α-manganese dioxide, (110) face, slab thickness = 20.6 Å | r²SCAN (remark: not the ground state) | conduction band minimum below the vacuum level 7.1 eV [experiment: MnO2 (β, P42/mnm): electron affinity 5.29 eV (pyrolytic, n-type, high vacuum after heat treatment)]
FePt2Ni (I-4m2), (100) surface, 5.6 Å film | r2SCAN+rVV10 | density of states N(E) averaged over approximately EF ± 0.2 eV 0.976 states/eV per atom | maximum spin magnetic moment on a single atom 3.464 Bohr magnetons